Calculated properties

With vdW-DF2, we obtain for Be3Al2Si6O18 in P6/mcc a formation energy of -3.05 eV/atom. As measured, it has a formation enthalpy of -9007 kJ/mol (beryl, 298 K).